Computed values

Calculations on the (100) surface of orthorhombic PtSi (space group Pnma) (11.2 Å film) with LDA (remark: doubtful: it includes the strain energy of another functional's geometry) yield a surface energy of 1.86 J/m². Calculations on a neutral Ru-on-Mo antisite in MoRu (space group P-6m2) (under +1.6% of biaxial strain in the (0001) plane, 36-atom cell) with PBEsol yield a density of states within about 0.4 eV of the Fermi level of 0.984 states/eV per atom. Calculations on the (11-20) surface plane of ordered In0.5Al0.5P0.5Sb0.5 (space group P3m1) (8.6 Å thick film) with PET-OMAD-S (machine-learned potential) yield a surface energy of 0.54 J/m². With WC, we obtain for the (001) surface plane of ordered Sc0.5In0.5N (space group I41/amd) (9.1 Å thick film) (remark: doubtful: it includes the strain energy of another functional's geometry) a surface energy of 1.08 J/m². Calculations on a neutral Si-on-C antisite (site 2 of 5) in SnSi4C5 (space group P3m1) (40-atom cell, from the pure elements) with LDA (remark: doubtful: it includes the strain energy of another functional's geometry) yield a defect formation energy of 3.30 eV. With PBE, we obtain for the (110) surface of Li2PdGa (space group F-43m) (10.6 Å film) a density of states within about 0.2 eV of the Fermi level of 0.368 states/eV per atom. Calculations on a 2D sheet of LiInBr2I2 (space group P2/m) (1-layer) with PBE+D3 yield an ionization potential of 6.67 eV. With LDA, we obtain for the (001) surface plane of PbSO3 (space group Pnma) (6.8 Å thick film) an electron affinity of 3.10 eV. With rev-vdW-DF2, we obtain for a Zn_Al center in Ge2SbAlTe5 (space group P3m1) (1/4 substitution) a calculated gap between filled and empty levels of 0.000 eV. Calculations on the (11-20) surface plane of ordered In0.5Ga0.5P0.5Sb0.5 (space group R3m) (8.4 Å thick film) with PBEsol yield an electron affinity of 4.00 eV. With PBEsol, we obtain for GeCSi4 (space group P-1) an energy of formation of 0.10 eV per atom. With PBE, we obtain for ordered Si2Sn0.5Ge0.5C (space group Pm) a volume of 17.0 Å³ per atom.